First-principles data

Within DFT-r2SCAN, the (0 0 1) surface of Pd5SbAs (space group P4/mmm) (outermost layer half a plane of As, subsurface 2 Pd) is found to have a mean tensile surface stress (τ11 + τ22)/2 of 1.9 N/m. The (1 0 0) surface of TiSn2O6 (space group P4_2/mnm) (outermost layer 3 O, subsurface TiSn2) was studied in DFT-r2SCAN, where its mean tensile surface stress (τ11 + τ22)/2 equals 1.1 N/m. Within DFT-r2SCAN, the (1 0 0) surface of Sc2RuAg3 (space group P4/mmm) (outermost layer half a plane of RuAg2, subsurface Sc2Ag) is found to have a mean tensile surface stress (τ11 + τ22)/2 of 1.4 N/m. Within DFT-r2SCAN, the (10-11) surface of Ti3Ni4 (space group R-3) (ending in half a plane of Ni over Ni and Ti) is found to have a mean tensile surface stress (τ11 + τ22)/2 of 2.2 N/m. The (1 1 0) surface of Ba4P2O (space group Cmce) (outermost layer half a plane of O, subsurface P) was studied in r2SCAN+rVV10, where its mean tensile surface stress (τ11 + τ22)/2 equals 0.1 N/m. Within r2SCAN+rVV10, the (0 0 1) surface of La2YHfAs4 (space group P2/m) (outermost layer half a plane of La, subsurface 2 As) is found to have a mean tensile surface stress (τ11 + τ22)/2 of 0.8 N/m. Within r2SCAN+rVV10, the (3 1 -2) surface of Sc4AsTe4 (space group C2/m) (outermost layer Sc, subsurface Sc2AsTe4) is found to have a mean tensile surface stress (τ11 + τ22)/2 of 1.1 N/m. The (1 1 -1) surface of ErNi2B2 (space group C2/c) (outermost layer Er, subsurface Ni) was studied in DFT-r2SCAN, where its mean tensile surface stress (τ11 + τ22)/2 equals 1.5 N/m. The (1 1 1) surface of SrNi2P4 (space group Fddd) (outermost layer Sr, subsurface 2 P) was studied in DFT-r2SCAN, where its mean tensile surface stress (τ11 + τ22)/2 equals 0.4 N/m. Within r2SCAN+rVV10, the (0 0 1) surface of La6SiP4 (space group Cmcm) (outermost layer half a plane of LaSi, subsurface La) is found to have a mean tensile surface stress (τ11 + τ22)/2 of 0.1 N/m. Within DFT-r2SCAN, the (1 1 0) surface of Sr2IrN2 (space group I4/mmm) (outermost layer Sr2IrN2, subsurface Sr2IrN2) is found to have a mean tensile surface stress (τ11 + τ22)/2 of 1.0 N/m. The (10-10) surface of CaIrO3 (space group P6_322) (outermost layer Ca, subsurface 2 O) was studied in DFT-r2SCAN, where its mean tensile surface stress (τ11 + τ22)/2 equals 0.0 N/m. The (1 0 -1) surface of BaP2 (space group P2_1/c) (outermost layer half a plane of Ba, subsurface Ba and P) was studied in r2SCAN+rVV10, where its mean tensile surface stress (τ11 + τ22)/2 equals 0.9 N/m. Within DFT-r2SCAN, the (1 0 -1) surface of Sc6C2NS3 (space group C2/m) (outermost layer 3 Sc, subsurface C2NS3) is found to have a mean tensile surface stress (τ11 + τ22)/2 of 2.4 N/m. The (10-10) surface of LaZrNi2Ge2 (space group P-3m1) (outermost layer NiGe, subsurface LaZr) was studied in DFT-r2SCAN, where its mean tensile surface stress (τ11 + τ22)/2 equals 0.7 N/m. The (111) surface of FeCo (space group Fd-3m) (ending in Fe over Co) was studied in DFT-r2SCAN, where its mean tensile surface stress (τ11 + τ22)/2 equals 2.4 N/m. The (0 0 1) surface of Mn2As (space group P4/nmm) (outermost layer Mn, subsurface As) was studied in DFT-r2SCAN, where its mean tensile surface stress (τ11 + τ22)/2 equals 1.4 N/m. The (1 1 0) surface of Ti7NbN8 (space group Fm-3m) (outermost layer half a plane of Ti4N4, subsurface Ti3NbN4) was studied in DFT-r2SCAN, where its mean tensile surface stress (τ11 + τ22)/2 equals 0.5 N/m. Within r2SCAN+rVV10, the (1 0 1) surface of GeVTe3 (space group P-1) (outermost layer Te, subsurface Ge) is found to have a mean tensile surface stress (τ11 + τ22)/2 of 0.4 N/m. Within DFT-r2SCAN, the (1 0 0) surface of Zr5BN4 (space group I4/m) (outermost layer half a plane of ZrB, subsurface ZrN) is found to have a mean tensile surface stress (τ11 + τ22)/2 of 1.7 N/m. The (130) surface of Ti2Ge3Si (space group C2221) (ending in Ti2Ge3Si over Ti2Ge3Si) was studied in DFT-r2SCAN, where its mean tensile surface stress (τ11 + τ22)/2 equals 1.0 N/m. The (1 0 0) surface of MgTaCoIr (space group F-43m) (outermost layer half a plane of MgTa, subsurface CoIr) was studied in DFT-r2SCAN, where its mean tensile surface stress (τ11 + τ22)/2 equals 2.1 N/m. The (1 3 0) surface of V4Si2C (space group Pbam) (outermost layer V, subsurface V and V) was studied in DFT-r2SCAN, where its mean tensile surface stress (τ11 + τ22)/2 equals 1.5 N/m. Within r2SCAN+rVV10, the (01-12) surface of Sn5Te6 (space group R-3m) (ending in Sn over Te, Te, Te, Sn, Sn and Sn) is found to have a mean tensile surface stress (τ11 + τ22)/2 of 0.4 N/m.